| Formula | Space group | Functional | Result |
|---|---|---|---|
| Rb3InBi2 | Ibam | r2SCAN+rVV10 | mean Bader basin volume (Rb) 34.8 Å³; mean Bader basin volume (In) 27.9 Å³; mean Bader basin volume (Bi) 64.8 Å³ |
| Hf2MnGa | P4/mmm | DFT (r2SCAN) | mean Bader basin volume (Hf) 15.0 Å³; mean Bader basin volume (Mn) 17.2 Å³; mean Bader basin volume (Ga) 20.0 Å³ |